DFT results

formula, symmetry, case, method, electron band mass [m_0]
MgIn₂GeO₆, "R3, rhombohedral", -, GGA-PBEsol, 0.23
Rb₄SnO₄, "P-1, triclinic", +3% [100] uniaxial strain, SCAN, 0.41
LaScO₃, "R-3c, rhombohedral", at 6 GPa, DFT-LDA, 1.01
Mg₅Zn₂O₇, "I4/mmm, tetragonal", +1.2% [001] uniaxial strain, GGA-PBE, 0.30